At the GGA-PBEsol level, tetragonal Pb4SbAsBr2 in I-4m2, #119 (+4.5% biaxial strain in the (001) plane) shows an E(ε) − E(0) of 35.35 meV atom⁻¹ and a mean biaxial stress (tension positive) of 3.698 GPa.

At the PET-OMat-S (machine-learned potential) level, tetragonal LaScSb in I4/mmm, #139 shows a V/N of 28.9 A^3/atom.

At the LDA level, orthorhombic CClN in Imm2, #44 shows a formation energy of 0.31 eV/atom.

At the HSE level, trigonal In2TiF6 in P-3m1, #164 (+2.4% uniaxial strain along [1-100]) shows an avg. transverse strain εT of -1.101 %.